| Compound | Case | Theory | Remark | Result |
|---|---|---|---|---|
| amorphous Al$_{2}$O$_{3}$ film surface with an areal OH density of 7.2/nm² | WF6 adsorbed on a full inhibitor layer of (dimethylamino)trimethylsilane (bound by SiMe3(NMe2) + H* → SiC3H9* + C2H7N; 2.7 per nm²), slab cell with a surface area of 1.11 nm² | r2SCAN+rVV10 | one patch of a glass that a learned potential made; the slab has a lower form | shortest distance from the molecule's F to the surface's H 2.13 Å; height of the precursor's W above the undisturbed layer's top heavy atom -1.5 Å; net Bader charge of the adsorbed molecule -0.09 e |
| amorphous HfO$_{2}$ film surface with an areal OH density of 6.7/nm² | reaction O-H* + SiMe2(nOct)(NMe2) → O-SiMe2(nOct)* + HNMe2 (SiMe2(nOct)(NMe2) = (dimethylamino)dimethyl(octyl)silane), 2.39 nm² periodic slab, gas held at 10 Pa | transition-state theory on optB88-vdW//r2SCAN+rVV10 | r2SCAN+rVV10 missed its lab check on sticking probabilities; a lower path may exist; includes a rearrangement of the surface; one patch of a glass that a learned potential made | Arrhenius activation energy of the reaction from the adsorbed state (250 °C) 1.63 eV; log10 of the rate constant of the reaction from the adsorbed state in s⁻¹ (250 °C) -5.6 |
| bare Pt(111) | reaction C4H10O3P* + H2O → BuPO3H2 + OH* at a full inhibitor layer of butylphosphonic acid (bound by BuPO3H2 → PC4H10O3* + ½ H2; 4.8 per nm²), 1.67 nm² cell, gas at 10 Pa | transition-state theory on r2SCAN+rVV10 | this method missed its lab check on layers' densities and losses; a higher saddle may lie on the way | Arrhenius activation energy of the reaction from the adsorbed state (250 °C) 1.37 eV; log10 of the prefactor of the reaction from the adsorbed state in s⁻¹ (250 °C) 12.2; log10 of the rate constant of the reaction from the adsorbed state in s⁻¹ (250 °C) -1.0; log10 of the reverse rate constant in s⁻¹ (250 °C) 8.6; log10 of the reaction probability per collision (250 °C) -18.3 |
| bare TiN(100) | reaction [C4H9S]* + InCp → C5H5* + [C4H9S]In (InCp = (cyclopentadienyl)indium) at a full inhibitor layer of butanethiol (bound by BuSH → C4H9S* + ½ H2; 5.6 per nm²), 1.78 nm² cell, gas at 10 Pa | transition-state theory on rev-vdW-DF2//r2SCAN+rVV10 | not checked against measurements; from a constrained structure, not a true saddle; the reference layer relaxed to a lower form; with estimated vibrations | Arrhenius activation energy of the reaction from the adsorbed state (250 °C) 3.71 eV; log10 of the rate constant of the reaction from the adsorbed state in s⁻¹ (250 °C) -23.2; log10 of the reaction probability per collision (250 °C) -38.1 |
| amorphous SiO$_{2}$ film surface with an areal OH density of 4.1/nm² | reaction O-[C3H9Si]* + Ni(dmap)2 → O-Ni(dmap)* + [C3H9Si]dmap (Ni(dmap)2 = bis(1-dimethylamino-2-propoxo)nickel) at a full inhibitor layer of (dimethylamino)trimethylsilane (bound by SiMe3(NMe2) + H* → SiC3H9* + C2H7N; 2.8 per nm²), slab cell with a surface area of 1.45 nm² | r2SCAN+rVV10 | one patch of a glass that a learned potential made; the slab has a lower form | Bader charge of the reacting Si atom at the transition state 3.00 e; Bader charge of the reacting Ni atom at the transition state 1.08 e |
| pristine Cu(111) | reaction C4H9S* + H2O → Et2S + OH* at a full inhibitor layer of diethyl sulfide (bound by Et2S → C4H9S* + ½ H2; 2.7 per nm²), slab cell with a surface area of 1.48 nm² | optB88-vdW//r2SCAN+rVV10 | r2SCAN+rVV10 missed its lab check on layers' densities and losses | activation barrier (from the adsorbed state) 0.67 eV; transition-state energy (relative to the separated reactants) 0.27 eV; reaction energy (from the separated reactants to the adsorbed products) -0.86 eV; reaction energy (from the separated reactants to the separated products) 0.15 eV; desorption energy of the gaseous product 1.01 eV |
| pristine W(110) | reaction [C4H9S]* + SiH3(NSi2H6) → NSi2H6* + [C4H9S]SiH3 at a full inhibitor layer of butanethiol (bound by BuSH → C4H9S* + ½ H2; 6.1 per nm²), less one molecule per cell,, 1.48 nm² periodic slab, gas held at 10 Pa | transition-state theory on rev-vdW-DF2//r2SCAN+rVV10 | not checked against measurements; from a constrained structure, not a true saddle; its electronic state is in doubt; the reference layer relaxed to a lower form; the top may be a constrained point on the way into the layer; with estimated vibrations | log10 of the rate constant of the reaction from the adsorbed state in s⁻¹ (250 °C) -0.8 |
| wurtzite CoO(0001) with 5.7 bridging OH per nm² (a model of cobalt's native oxide) | reaction Si(nPr)(OMe)3 → Si(nPr)(OMe)2* + OMe* (Si(nPr)(OMe)3 = trimethoxy(propyl)silane), 1.40 nm² cell, gas at 10 Pa | transition-state theory on optB88-vdW//r2SCAN+rVV10 | r2SCAN+rVV10 missed its lab check on sticking probabilities; a higher saddle may lie on the way; a lower path may exist; includes a rearrangement of the surface; this method nearly closes the oxide's gap; with estimated vibrations | log10 of the rate constant of the reaction from the adsorbed state in s⁻¹ (250 °C) 6.6 |
| bare cubic-phase TaN(100) with a distortion | reaction C4H12NSi* + NH3 → C4H14N2Si + H* at a full inhibitor layer of bis(dimethylamino)dimethylsilane (bound by SiMe2(NMe2)2 → SiC4H12N* + C2H6N*; 1.3 per nm²), slab cell with a surface area of 1.54 nm² | RPBE//r2SCAN+rVV10 | r2SCAN+rVV10 missed its lab check on layers' densities and losses; a structure isn't fully relaxed; its electronic state is in doubt; the ideal slab's distortion is peculiar to this cell | reaction energy (from the separated reactants to the separated products) -0.63 eV |
| amorphous Si3N4 with 4.3 NH2 and 4.3 NH per nm², carrying the product of CoCp(CO)2 → Co(C5H5)(CO)* + CO | reaction Co(C5H5)(CO)* + H2 → CoH(C5H5)(CO)* + H* (with that H on an atom that held the fragment), slab cell with a surface area of 1.16 nm² | rev-vdW-DF2//r2SCAN+rVV10 | not checked against measurements; its edge-sharing tetrahedra may be unusually reactive; one patch of a glass that a learned potential made; other bonds change too; the path runs on past a lower product; the precursor's own reaction is doubtful; the slab has a lower form | reaction energy (from the separated reactants to the adsorbed products) 0.12 eV |
| model ruthenium native oxide, disordered RuO$_{2}$ on Ru(0001), OH density 3.8 per nm² | MoCl5 adsorbed on a full inhibitor layer of butanethiol (bound by BuSH + OH* → C4H9S* + H2O; 3.8 per nm²), slab cell with a surface area of 1.57 nm² | transition-state theory on rev-vdW-DF2//r2SCAN+rVV10 | not checked against measurements; its electronic state is in doubt; one patch of a glass that a learned potential made; the adsorbed precursor is ionized, so this holds only at about one per cell; with estimated vibrations | Arrhenius activation energy of molecular desorption (400 °C) 0.94 eV; log10 of the rate constant of molecular desorption in s⁻¹ (250 °C) 7.7; log10 of the rate constant of molecular desorption in s⁻¹ (400 °C) 9.8; log10 of the rate constant of molecular desorption in s⁻¹ (550 °C) 11.1 |
| Si$_{0.5}$Ge$_{0.5}$(100)-(2×1) with the dangling bond of each dimer atom saturated by one H | reaction Ge-H* + MoOCl4 → Ge-MoOCl3* + HCl, slab cell with a surface area of 1.22 nm² | r2SCAN+rVV10 | one random arrangement of the alloy | length of the new Mo-Ge bond in the product 2.63 Å |
| pristine Ru(0001) | reaction [C3H3N2]* + Ru(tmm)(CO)3 → [C3H3N2]Ru(tmm)(CO)2* + CO (Ru(tmm)(CO)3 = tricarbonyl(trimethylenemethane)ruthenium) at a full inhibitor layer of imidazole (bound by imidazole → C3H3N2* + ½ H2; 4.4 per nm²), 1.57 nm² periodic slab, gas held at 10 Pa | transition-state theory on optB88-vdW//r2SCAN+rVV10 | not checked against measurements; a spectator ligand has slipped on or left its metal; an unconfirmed saddle; the separated products may be too high; the top may be a constrained point on the way into the layer; with estimated vibrations | log10 of the net rate per site in s⁻¹, ignoring competing reactions (150 °C) -9.0; log10 of the net rate per site in s⁻¹, ignoring competing reactions (250 °C) -7.5; log10 of the net rate per site in s⁻¹, ignoring competing reactions (350 °C) -6.5 |
| bare Rh(111) | reaction Hf(NMe2)4 → Hf(NMe2)3* + NMe2* (Hf(NMe2)4 = tetrakis(dimethylamido)hafnium) at a full inhibitor layer of butanethiol (bound by BuSH → C4H9S* + ½ H2; 7.0 per nm²), less one molecule per cell,, 0.99 nm² cell, gas at 10 Pa | transition-state theory on rev-vdW-DF2//r2SCAN+rVV10 | not checked against measurements; a surface atom is drawn up, over an unknown barrier; from a constrained structure, not a true saddle; its electronic state is in doubt; r2SCAN+rVV10's magnetism here may be an artefact; the reference layer relaxed to a lower form; with estimated vibrations | log10 of the rate constant of the reaction from the adsorbed state in s⁻¹ (250 °C) -51.3 |
| hydroxylated m-ZrO$_{2}$($\bar{1}$11), bridging OH coverage 4.5 nm⁻² | reaction Zr(NMe2)4 → Zr(NMe2)3* + NMe2* (Zr(NMe2)4 = tetrakis(dimethylamido)zirconium) at a full inhibitor layer of acetylacetone (enol) (bound by Hacac + OH* → C5H7O2* + H2O; 3.0 per nm²), 1.33 nm² periodic slab, gas held at 10 Pa | transition-state theory on ωB97M-V//r2SCAN+rVV10 | not checked against measurements; from a constrained structure, not a true saddle; the final products' energy is unknown; with estimated vibrations | log10 of the net rate per site in s⁻¹, ignoring competing reactions (150 °C) -41.5; log10 of the net rate per site in s⁻¹, ignoring competing reactions (250 °C) -35.2; log10 of the net rate per site in s⁻¹, ignoring competing reactions (350 °C) -30.9 |
| Si(110), with one H on each top Si atom | methoxo(methyl)bis(methylcyclopentadienyl)hafnium adsorbed, 1.25 nm² cell | r2SCAN+rVV10 | - | change in the cell's dipole moment on adsorption (positive if its positive end points outward) -0.21 e Å; zero-point correction to the adsorption energy 0.00 eV; harmonic entropy of adsorption (250 °C, 1 bar) -197 J/(mol K) |